{"compound": "FeI2", "space_group": "P-3m1", "system": "neutral Fe vacancy, 27-atom cell, Fe-rich", "method": "LDA", "remark": "doubtful: it includes the strain energy of another functional's geometry", "formation enthalpy [eV]": -0.78}
{"compound": "Co₂Fe₃", "space_group": "R3̄m", "method": "PBE", "magnetic moment per atom [μB/atom]": 2.25}